{"formula": "monoclinic Cu2CoIrS4", "sg": "Pm, monoclinic", "xc": "r2SCAN+rVV10", "ΔH_mix relative to CuIrS2 (P21/m) and CuCoS2 (P21/m) [meV/atom]": 10.05}